* CuAu-ordered GaAs0.5P0.5, missing As atom, defect formation energy minimized over growth conditions: r²SCAN with HSE06 band edges formation energy at the VBM for charge state +3 1.99 eV, formation energy at the VBM for charge state +2 1.99 eV, formation energy at the VBM for charge state +1 1.80 eV, formation energy at the VBM for charge state 0 2.67 eV, formation energy at the VBM for charge state -1 3.20 eV, formation energy at the VBM for charge state -2 5.01 eV
* monoclinic hafnia (P21/c, No. 14), In–Al complex (In_Hf–Al_Hf): PBE0 association energy (Al_Hf (q = -1) + In_Hf (q = -1) -> (Al_Hf-In_Hf) (q = -2), > 0 is attractive) 0.02 eV
* LiYbO2 (lithium ytterbium oxide) (I41/amd, No. 141), (101) surface, Li2O2 termination above Yb2O: r2SCAN outward displacement of the outermost O atoms relative to the slab centre -0.10 Å, outward displacement of the outermost Li atoms relative to the slab centre -0.32 Å
* C9H6DyN3O7 (P-1): r²SCAN+rVV10 d_NN(O–H) 0.98 Å, d_NN(N–H) 1.03 Å, d_NN(C–H) 1.08 Å, d_NN(C–O) 1.25 Å, d_NN(C–N) 1.31 Å, nearest-neighbour C–C distance 1.38 Å
* Si3N4 (P63/m), Cr migration by the interstitial mechanism, β-phase, charge +2, unpaired electrons: 4: HSE06 migration barrier height along [0 0 1] 0.36 eV
* monoclinic ZrO2 (P21/c), Ge on Zr's site next to a vacancy of Zr: HSE06 (remark: the host may rearrange around Ge_Zr–v_Zr(0); the host may rearrange around v_Zr(0); v_Zr can rearrange into a lower defect) association energy (Fermi level at the host's own trapped hole's level, > 0 is attractive) 0.34 eV, association energy (neutral pair from neutral constituents, > 0 is attractive) 0.75 eV
* Cd3Tm(010) (Cmcm, No. 63), Cd termination above Tm: r2SCAN electron work function 3.63 eV
* MnZnS2(10-10) (P3m1, No. 156), MnS termination above ZnS and, on the other side, ZnS termination above MnS: r2SCAN surface energy averaged over both terminations 0.53 J/m², mean direction-averaged surface stress (tensile positive) 0.1 N/m
* InCuNiHf(100) (F-43m, No. 216), half a plane of NiCu termination above HfIn: r2SCAN outward displacement of the outermost Ni atoms relative to the slab centre -0.29 Å, outward displacement of the outermost Cu atoms relative to the slab centre -0.13 Å
* AgBaSb (P63/mmc, No. 194), Sb-site C, defect formation energy minimized over growth conditions: r²SCAN+rVV10 with HSE06 band edges defect formation energy with E_F halfway between the VBM and CBM 3.58 eV
* DyRbS2 (R-3m, No. 166), S-site Cl: HSE06 (remark: 4f levels left out) (+/0) level relative to the valence band maximum 3.13 eV, (+/0) level's depth below the conduction band minimum 0.06 eV
* CdTe (cadmium telluride), Te-site F: r²SCAN+rVV10 with HSE06 band edges spectral width of the emission at T = 300 K (h⁺ capture, initial q = -1) 0.34 eV